Formula, Space group, Case, Functional, Remark, Result, experimental value
Ba2CoPO6, Fm-3m, spins alternating (111) planes, LDA, -, magnetic moment per atom 0.00 Bohr magnetons per atom, -
rutile vanadium(IV) oxide, -, uniaxially strained by +1.2% along [110], r²SCAN, -, a 4.573 Å; lattice parameter c 2.826 Å; density 4.662 g/cm^3; average nearest-neighbor distance 1.914 Å; shortest bond length from O to its first coordination sphere 1.910 Å; d_max from O to its first coordination shell 1.955 Å, "unstrained VO2 (C4 (rutile type), P42/mnm): density = 4.65 g/cm³; unstrained VO2 (rutile, P42/mnm): a = 4.53, c = 2.869 Å (high-temperature tetragonal phase)"
Sc2Ti6N, Fm-3m, -, PBEsol, -, volume 16.2 Å3/atom, -
MnFePtNi5, "Amm2, orthorhombic", in the unit cell of MnFeCoNi5, PBEsol, -, magnetic moment per atom 1.15 Bohr magnetons per atom, -
MgZrZn, P4/nmm, on the lattice of MgZrAg, r²SCAN, -, compression modulus 55 GPa, -
HfZr4Hg, "P4/mmm, tetragonal", -, rMS-RPBEl, -, DOS within ~0.2 eV of EF 1.134 states/eV per atom, -
CdCr2VO6, R3, "+3% uniaxial strain along [11-20], other dimensions held", PBEsol, -, magnetic moment per atom 0.70 Bohr magnetons per atom, -
K4Au2PBi, "Amm2, orthorhombic", "uniaxial [100] strain of +2%, laterally clamped", HSE06, -, average nearest-neighbor distance 2.950 Å; shortest bond length from K to its first coordination sphere 3.416 Å; d_max from K to its first coordination shell 4.196 Å, -
BaHfAs2O8, "P-3m1, trigonal", -, MACE-MPA-0+D3(BJ) (machine-learned potential), -, compression modulus 65 GPa, -
TiW7, "P4/mmm, tetragonal", -, BEEF-vdW, -, volume 16.1 Å3/atom, -
SrSi4O9, "C2, monoclinic", -, HSE06, -, calculated bandgap energy 6.58 eV, -
Fe5Ni6Al, "Immm, orthorhombic", -, r²SCAN, doubtful: it includes the strain energy of another functional's geometry, enthalpy of formation -0.17 eV per atom, -